Simulation summary

Calculations on the gas-phase reaction B(NH2)(NMe2)2 → B(NH2)(NMe2) + NMe2 with a collision-limit estimate on CCSD(T)//PBE0-D3(BJ) (remark: not checked against measurements) yield an upper limit of log10 k∞ (k∞ in s⁻¹) at 200 °C of -30.1, an upper limit of log10 k∞ (k∞ in s⁻¹) at 300 °C of -21.3 and an upper limit of log10 k∞ (k∞ in s⁻¹) at 400 °C of -15.1.
With r²SCAN+rVV10, we obtain for an O atom (in C2F3O2; bonded to C, and to Al of the surface) of the adsorbed product of the step OH* + CF3COOH → O2CCF3* + H2O on α-Al2O3 (0001) (hydroxylated, bridging OH: 15.3 nm⁻²) (areal coverage of 0.73 per square nanometer) (remark: the product may have lower forms) an oxygen–carbon bond length of 1.29 Å, a bond length between adsorbate O and surface Al of 1.90 Å and a z coordinate relative to the highest non-hydrogen atom of the slab without adsorbate of 0.3 Å.